orthorhombic TiCs$_{2}$TeS$_{2}$ [Cmcm, #63], (001) face / r²SCAN / ionization energy 4.99 eV
orthorhombic Mn$_{4}$Fe$_{10}$Si$_{4}$Bi$_{5}$ [Cmmm, #65] / r²SCAN / net magnetic moment 1.66 μB/atom
CaPbBi2Mn4Al2O16 [Pm] / r²SCAN+U+rVV10 / volume 12.0 Å³/atom
monoclinic AlGaPt$_{8}$Ge$_{6}$ [Pm, #6] / r²SCAN / Young's modulus 176 GPa